Computed values

[r2SCAN molecular dynamics] fluorinated α-Al2O3(0001), with 15.3 bridging F per nm², recoil ejection of AlF from the surface, kick along the outward normal to the group AlF as a whole with ligands that it shared with its neighbours, which has 3 Al-O, 2 Al-F and 1 F-Al bonds to the surface and whose Al lies 0.84 Å below the highest atom, 1.37 nm² cell at 0 K, one trajectory after a recoil of 7.416 eV, the departing fragment being the kicked atoms with any ligands that hung on them, less any that have broken away (remark: may be off, as the trajectory didn't conserve energy well): magnetization inside the outgoing fragment's atomic spheres at 9.66 fs = 0.00 Bohr magnetons, magnetization inside the outgoing fragment's atomic spheres at 23.48 fs = 0.00 Bohr magnetons, magnetization inside the outgoing fragment's atomic spheres at 39.44 fs = 0.00 Bohr magnetons, magnetization inside the outgoing fragment's atomic spheres at 59.3 fs = 0.00 Bohr magnetons, magnetization inside the outgoing fragment's atomic spheres at 77.01 fs = 0.00 Bohr magnetons, magnetization inside the outgoing fragment's atomic spheres at 106.74 fs = 0.00 Bohr magnetons
[r2SCAN molecular dynamics] initially clean amorphous HfO₂ in which O is replaced by 2 F, 2.5 per square nanometre, recoil ejection of HfF from the surface, outward-normal kick to the whole HfF group incl. shared ligands, 3 Hf-O, 3 Hf-F and 1 F-Hf bonds to the surface, Hf 2.83 Å below the highest atom, 1.19 nm² cell, 0 K, one trajectory, 17.96 eV recoil, departing fragment = kicked atoms plus ligands that stayed on them, minus any that broke away (remark: may be off, as the trajectory didn't conserve energy well; a learned potential made the glass): magnetization inside the outgoing fragment's atomic spheres at 151.44 fs = 0.00 Bohr magnetons, magnetization inside the outgoing fragment's atomic spheres at 198.04 fs = 0.00 Bohr magnetons, magnetization inside the outgoing fragment's atomic spheres at 262.64 fs = 0.00 Bohr magnetons, magnetization inside the outgoing fragment's atomic spheres at 310.01 fs = 0.00 Bohr magnetons, magnetization inside the outgoing fragment's atomic spheres at 361.48 fs = 0.00 Bohr magnetons
[r2SCAN molecular dynamics] H/Si₀.₅Ge₀.₅(100)-(2×1) (1 H per dimer atom) + HF (4.9 nm⁻²), recoil ejection of SiF3 from the surface, kick along the outward normal to the group SiF3 as a whole, which has 1 Si-Ge bond to the surface and whose Si lies 1.44 Å below the highest atom, 1.22 nm² cell at 0 K, one trajectory after a recoil of 4.797 eV, the departing fragment being the kicked atoms with any ligands that hung on them, less any that have broken away (remark: may be off, as the trajectory didn't conserve energy well): magnetization inside the outgoing fragment's atomic spheres at 170.8 fs = 0.00 Bohr magnetons, magnetization inside the outgoing fragment's atomic spheres at 227.8 fs = 0.00 Bohr magnetons